First-principles data

BeO (P42/mnm) (+1% biaxial strain in the (100) plane) was studied in DFT-HSE06, where its computed band gap equals 9.0 eV. When unstrained BeO (P63mc) is measured, the band gap is 10.6 eV.
Zn3InAlS6 (No. 146) was studied in evGW0@PBEsol, where its computed band gap equals 3.4 eV.